## zinc-blende GaP (space group F-43m), Cd on Ga's site next to O on P's site, charge -1, spin 1/2, about C3v symmetry, nucleus: P with 4 Ga at 2.36 to 2.38 Å, 6.08 Å from the atom with the most spin, mean of 6 alike
PBEsol on HSE06 geometries results
remark: this charge is never the stable one; probably depends on the cell's size; the isotropic part lacks core polarization; in a test radical the isotropic part was over 25% off the all-electron value
isotropic ³¹P hyperfine coupling constant: 65.3 MHz
³¹P anisotropic hyperfine coupling constant b (A∥ = a + 2b): 1.76 MHz